We ran r²SCAN molecular dynamics on the recoil ejection of H from the surface of initially bare Ge(100), with buckled dimers (p(2×2)), then modified (added HF: 3.1 per nm²) (kick along the outward normal to the H atom, which has 1 H-Ge bond to the surface and lies 0.12 Å below the highest atom, 1.28 nm² cell at 0 K) (remark: not checked against measurements) and found that its outward kinetic energy left to the H once it has escaped (estimated after a recoil of 3.308 eV) is 0.08 eV and its outward kinetic energy left to the H once it has escaped (estimated after a recoil of 4.714 eV) is 1.52 eV.